Computed values

compound & case & functional & remark & quadrupole coupling C_Q of ²H [MHz] & field-gradient asymmetry η \\
\hline
InGaZnO$_{4}$ in the amorphous state & H atom (neighbours Ga at 1.55 Å (which has 3 O); nearest O at 2.71 and 2.74 Å) at an O vacancy holding one H (charge -1; as H on metal; the missing O was bonded to 2 Ga and 1 Zn; nearest metals Ga at 1.6 Å, Zn at 1.6 Å, Ga at 1.9 Å, Zn at 3.6 Å and Ga at 3.8 Å) & HSE06 on r2SCAN geometries & such values missed their lab check, which had only other elements; a learned potential made the glass; metals trap two of the electrons, and in HSE06 such forms are almost never as stable as charge +1; includes a lasting rearrangement of the glass & 0.080 & 0.01 \\